Calculated properties

| compound | case | theory | remark | shift of the onset of the O K-edge absorption (relative to the same atom without the defect) [eV] | shift of the centroid of the O K-edge absorption (relative to the same atom without the defect) [eV] |
|---|---|---|---|---|---|
| amorphous InGaZnO_x (In/Ga/Zn molar ratio 1/3/2) | O atom (of a hydroxyl; neighbours Ga at 2.05 Å (which has 5 O), In at 2.28 Å (5 O), In at 2.34 Å (6 O); H at 0.991 Å; 0.99 Å from the defect) at interstitial H (charge +1; as a hydroxyl; nearest metals Ga at 2.4 Å, Zn at 2.6 Å, In at 2.6 Å, Ga at 2.7 Å and Zn at 2.9 Å) | LAK with a full core hole on r²SCAN geometries | such values missed their lab check; a learned potential made the glass | 1.72 | 0.78 |